Calculated properties

We ran r2SCAN on Zr2BiAs (R-3m, No. 166) and found that its lattice constant a is 3.983 Å, its lattice constant c is 20.38 Å, its density is 8.299 g/cm³ and its mean distance to the nearest neighbour is 2.777 Å. We ran GW (G0W0 from r2SCAN) on Ge2SiN4 (I-42d) (+2% uniaxial strain along [001], other dimensions held) and found that its theoretical smallest direct gap is 4.460 eV and its median energy of the optical transitions is 10.72 eV. We ran HSE06 on PtSeO4 (Cmcm, No. 63) (under 2.5 GPa) and found that its longest distance from O to its first shell of neighbours is 2.036 Å and its change in volume is -2.616 %. When 2H-InAgO2 (P63/mmc) is calculated with PBEsol, the shear modulus (Hill average) is 31.73 GPa, the Young's modulus (Hill average) is 87.69 GPa, the elastic constant C11 is 171.1 GPa, the elastic constant C12 is 72.65 GPa and the elastic constant C13 is 90.46 GPa. We ran r2SCAN+rVV10 on ZrWSe2Te2 (P-3m1, No. 164) and found that its density of states within about 0.2 eV of the Fermi level is 0.439 states/eV per atom. We ran HSE06 on K2MoOCl5 (I4mm, No. 107) (-2% uniaxial strain parallel to [100]) and found that its theoretical band gap is 2.5 eV. We ran r2SCAN on BaScCuTe2Se (Cmc21) and found that its formation energy is -1.5 eV/atom. We ran LDA on NbNi2Cu3Al2 (P3m1, No. 156) and found that its density of states within about 0.2 eV of the Fermi level is 0.506 states/eV per atom.